First-principles data

Compound & Symmetry & Case & Method & Result \\
\hline
SnCdPbS$_{3}$ & P3m1 & biaxial ε$_{∥}$ = -1.5%, (0001) plane & PBEsol & ΔE vs. the undeformed cell 3.083 meV per atom; direction-averaged in-plane stress σ$_{ip}$ (positive for tension) -1.446 GPa \\
zinc telluride & P6$_{4}$22 & ε_[0001] = +0.75%, uniaxial & PBEsol & ΔE vs. the undeformed cell 0.298 meV per atom; uniaxial stress (tension positive) 0.508 GPa \\